We ran DFT-LDA on Mg2TiGeO6 (space group R3, #146) and found that its hole effective mass (harmonic mean over directions) is 1.587 m_0 and its enthalpy of mixing ΔH_mix from the R-3 end members MgTiO3 and MgGeO3 is 25.65 meV/atom.

We ran revTPSS on Na2ZrMoO6 (space group R3, #146) (remark: doubtful) and found that its hole effective mass (harmonic mean over directions) is 3.275 m_0.

We ran r²SCAN on a sheet of BiSbSTe2 (remark: doubtful) and found that its hole effective mass (harmonic mean over directions) is 0.490 m_0.

When ScCu2InO4 (space group C2/m, #12) is calculated with GGA-PBEsol (remark: doubtful), the hole effective mass (harmonic mean over directions) is 3.303 m_0.